Compound & Case & Functional & Remark & Result \\
\hline
hydrogen-covered silicon (001)-2×1 surface containing nonrebonded SB steps & reaction BH3(g) + H* → BH2* + H2(g) (exchange with a surface group; the two bonds swap partners) at a surface Si atom at a step's edge, in-plane supercell area 4.73 nm² & rev-vdW-DF2//r2SCAN+rVV10 & not checked against measurements & adsorption energy before reaction, E(adsorbed) − E(separated) -0.79 eV; reaction energy from separated reactants to separated products -0.14 eV; energy of the adsorbed products relative to the separated reactants, before desorption -0.17 eV; desorption energy of the volatile product 0.04 eV \\
hydroxylated low-quartz SiO$_{2}$(0001) with 9.7 geminal Si-OH per nm² & etch step (*O)2Si(OH)2 + HCl(g) → (*O)SiCl(OH)2 + *OH (HCl breaking the Si-O back bond), 1.44 nm² slab cell & HSE06-D3(BJ)//r2SCAN+rVV10 & not checked against measurements & E$_{ads}$ of the reactant prior to reaction (more negative = stronger binding) -0.25 eV; ΔE from the separated reactants to the product 1.00 eV; reaction energy relative to the separated reactants, at the most favorable site found 0.40 eV \\
Si0.5Ge0.5(100)-(2×1), with one H on each dimer atom & etch step (*Ge)(*GeH)(*Si)SiH + H2O(g) → (*Ge)(*GeH)SiH(OH) + *SiH (H2O breaking the Si-Si back bond), at the Si that starts bonded to H at 1.49, Si at 2.36, Ge at 2.40 and Ge at 2.45 Å, whose 2.36 Å bond breaks, 1.22 nm² cell & rev-vdW-DF2//r2SCAN+rVV10 & not checked against measurements; one random arrangement of the alloy & E$_{ads}$ = E(surface + reactant) − E(surface) − E(reactant) -0.22 eV; reaction energy ΔE$_{r}$ (product relative to isolated reactants) -0.13 eV; reaction energy at the most favourable site found (product relative to separated reactants) -0.18 eV \\
β-Si$_{3}$N$_{4}$(0001) with mixed NH$_{2}$ (6.0 per nm²) and NH (6.0 per nm²) termination & reaction Hf-N-H* + Ti(NMe2)4 → Hf-N-Ti(NMe2)3* + HNMe2 (next cycle's ligand exchange; following N-H* + HfCl4 → N-HfCl3* + HCl and then N-HfCl3* + NH3 → N-HfCl2(NH2)* + HCl and then N-HfCl2(NH2)* + NH3 → N-HfCl(NH2)2* + HCl and then N-HfCl(NH2)2* + NH3 → N-Hf(NH2)3* + HCl; the grafted Hf is bonded to one N and two NH2 of the surface), in-plane supercell area 1.50 nm² & r2SCAN+rVV10 & not checked against measurements & adsorption energy before reaction, E(adsorbed) − E(separated) -0.83 eV; reaction energy from separated reactants to separated products -0.41 eV; energy change from the separated reactants to the separated products, at the energetically preferred site found -0.74 eV; energy of the adsorbed products relative to the separated reactants, before desorption -0.91 eV; desorption energy of the volatile product 0.50 eV \\